Crystal & Symmetry & Functional & Result \\
\hline
CaLaY₂Ru & P4/mmm & DFT-r2SCAN & worst-axis ρ0λ 30.8 ×10⁻¹⁶ Ω m² \\
Ti4Cu3Zn2 & C2/m & DFT-r2SCAN & Ti 3d orbital occupancy per atom 3.1; Ti 3d-band center vs. EF (occupied states) -1.54 eV; Cu 3d orbital occupancy per atom 9.7; Cu 3d-band center vs. EF (occupied states) -3.41 eV; Zn 3d orbital occupancy per atom 9.9; Zn 3d-band center vs. EF (occupied states) -7.25 eV \\
Tb₂FeSi₂ & C2/m & DFT-r2SCAN & maximum atomic-sphere spin moment excluding 4f moments 2.43 μB \\
K2PbHgO4 & P2/m & DFT-r2SCAN & electron density-of-states effective mass 0.36 mₑ; effective DOS Nc (T = 300 K) 5.5e+18 cm^-3; energy separation to the next conduction band 2.73 eV; mh* 1.8 mₑ; hole DOS mass mdh 2.6 mₑ; effective density of states in the valence band at 300 K 1.1e+20 cm^-3 \\
ZrNb₄Mo₅ & P4/mmm & DFT-r2SCAN & bulk modulus B0 205 GPa \\
NbVAs2 & Pnma & r2SCAN + spin-orbit coupling & magneto-crystalline anisotropy energy density K_MCA 0.16 MJ/m³; magneto-crystalline anisotropy energy E_MCA 0.066 meV per magnetic atom \\
strontium chromate & P2₁/c & DFT-r2SCAN & energy offset between the first and second valence bands 0.00 eV \\
Sr₂Nb₅O₉ & P4/mmm & DFT-r2SCAN & bulk modulus B0 198 GPa \\
SrCaCdAsP & Cmc21 & r2SCAN+rVV10 & electron density-of-states effective mass 0.58 mₑ; effective DOS Nc (T = 300 K) 1.1e+19 cm^-3; energy separation to the next conduction band 0.28 eV; mh* 0.50 mₑ; hole DOS mass mdh 0.65 mₑ; effective density of states in the valence band at 300 K 1.3e+19 cm^-3 \\
ZrPdAl & P-62m & DFT-r2SCAN & G 63.4 GPa; elastic modulus 166 GPa; Poisson's ratio 0.31; mass per unit volume 7.03 g/cm3; hydrostatic bulk modulus 146 GPa; universal elastic anisotropy (AU) 0.80 \\
TiNb₂Pt & Ama2 & DFT-r2SCAN & cell volume per atom 16.8 Å^3/atom \\
Li6CoBr8 & Fm-3m & r2SCAN+U & computed minimum direct band gap 2.89 eV \\